Computed values

[PBE+D3(BJ)] InGaAlAs3 (space group Imm2): hole conductivity effective mass (directional harmonic mean) = 0.095 m_0
[revPBE] monoclinic ordered Sn₀.₅Ge₀.₂₅Si₀.₂₅ (space group Cm), (010)-oriented surface, slab thickness = 5.5 Å: E_vac − EF = 4.1 eV